Q: What does r2SCAN+U give for Li4Mn3Ti5O16 (space group P1)?
A: The atomic volume is 10.7 Å³ per atom.

Q: What does r2SCAN give for CuHg2Se3 (space group Imm2)?
A: The bulk modulus B0 is 57 GPa.

In experiments on CaTiO3 (Pnma), the thermal conductivity is 0.0473 W/(cm K) (317.8 K) and the thermal conductivity is 0.0439 W/(cm K) (335.2 K).
Task: estimate the HSE06 result for perovskite calcium titanium trioxide (space group Pnma).
Answer: κL along a at 300 K (HSE06, BTE) 3.17 W/m-K, HSE06 phonon thermal conductivity in the b direction at 300 K from Boltzmann transport theory 2.88 W/m-K, c-axis lattice thermal conductivity at 300 K from the Boltzmann transport equation with HSE06 2.90 W/m-K, HSE06 BTE mean free path Λ50 at 50% thermal conductivity accumulation at 300 K 1.2 nm, direction-averaged LTC in the isotopically pure limit at 300 K (phonon BTE at the HSE06 level) 3.00 W/m-K and 4ph share of the total scattering rate of heat-carrying phonons at 300 K (HSE06 phonon BTE) 21.8 %

Task: estimate the r2SCAN result for YNbNi2Sn2 (space group R3m).
Answer: bulk modulus B0 113 GPa

Task: estimate the r2SCAN+rVV10 with the gap of HSE06, with independent particles result for spinel Sn3N4 (space group Fd-3m) (gap: HSE06).
Answer: thickness for OD 3 at 193 nm 105 nm, optical constant n of the film at a wavelength of 193 nm 2.87 and imaginary refractive index k of the film at 193 nm 0.97

Task: estimate the r2SCAN result for Th5As4Se (0 1 0) (space group Immm).
Answer: electron work function 2.99 eV

Q: What does r2SCAN give for Pd5Al2 (space group Cccm)?
A: The E_form is -0.68 eV atom⁻¹.

Task: estimate the r2SCAN result for Ag2Au2In (space group C2/c).
Answer: density 13.24 g cm⁻³, formation energy with respect to competing phases 20 meV per atom, E_coh per atom 3.13 eV atom⁻¹ and DOS at EF 0.29 per eV per atom

Task: estimate the r2SCAN+rVV10 result for Sc2Ni (space group Fd-3m).
Answer: density 4.54 g cm⁻³, formation energy with respect to competing phases 12 meV per atom, E_coh per atom 4.76 eV atom⁻¹ and DOS at EF 0.83 per eV per atom

Task: estimate the r2SCAN result for Sc2Nb3Si3 (space group Amm2).
Answer: E_form -0.74 eV atom⁻¹

Q: What does r2SCAN give for Sc12Ni5Sb (space group Immm) (remark: the magnetic order is undecided)?
A: The magnetization M is 0.08 Bohr magnetons per atom.

Task: estimate the r2SCAN result for AcAu3 (space group P6_3/mmc).
Answer: magnetization M 0.00 Bohr magnetons per atom